Calculated properties

Q: What does rev-vdW-DF2 give for atomic fluorine adsorbed on the Al–Ir-terminated (110) surface of IrAl (the most weakly bound atom of an adsorbed layer of 5.9 F atoms/nm² (3 per cell), with the others left on the surface, most stable site)?
A: The imaginary vibrational frequency of F in the fixed host (lowest of three modes) is 30 cm⁻¹, the vibrational frequency of F in the fixed host (middle of three modes) is 45 cm⁻¹ and the vibrational frequency of F in the fixed host (highest of three modes) is 573 cm⁻¹.